At the r2SCAN+D3(BJ) level, AsCl5 (space group P63/mmc) shows an E_f of -0.62 eV/atom.
According to r²SCAN, HgPb3S2Se2 (space group R3m) has an E_f of -0.39 eV/atom.
At the GGA-PBEsol level, In3S4 (space group Cmmm) shows an E_f of -0.56 eV/atom.
At the revTPSS level, Cu4La2GeSb3 (space group P-4m2) (remark: doubtful: it includes the strain energy of another functional's geometry) shows an E_f of -0.57 eV/atom.
According to GAM, SbAl2NAs2 (space group Imm2) has an E_f of 0.42 eV/atom.
At the MS1 level, Be4ZnSeTe4 (space group Imm2) (remark: doubtful: it includes the strain energy of another functional's geometry) shows an E_f of -0.51 eV/atom.
According to r²SCAN, Ca2Ir2In (space group Immm) has an E_f of -0.56 eV/atom.
According to HSE, Pd4W3V5 (space group I4mm) (I4mm order with 33% unlike pairs) (remark: doubtful: it includes the strain energy of another functional's geometry) has an E_f of -0.12 eV/atom.
According to r²SCAN, ZnCd3MgS3Se2 (space group P1) (P1 order with 45% unlike pairs) has an E_f of -0.97 eV/atom.
According to r²SCAN, InSbS3Se (space group P1) has an E_f of -0.34 eV/atom.
According to r²SCAN, AgTi3 (space group Pm-3m) has an E_f of 0.12 eV/atom.
At the rev-vdW-DF2 level, AsN2F5 (space group Immm) shows an E_f of -1.52 eV/atom.
At the r²SCAN level, ordered ScSe0.2Te0.8 (space group R-3m) shows an E_f of -1.39 eV/atom.
According to GGA-PBEsol, PbZnNaSb (space group F-43m) has an E_f of 0.01 eV/atom.
At the DFT-LDA level, Al4Pt9Ir3 (space group Amm2) (remark: doubtful: it includes the strain energy of another functional's geometry) shows an E_f of -0.61 eV/atom.
At the PET-OMAD-S (machine-learned potential) level, MgZr4In5 (space group P4/mmm) shows an E_f of -0.33 eV/atom.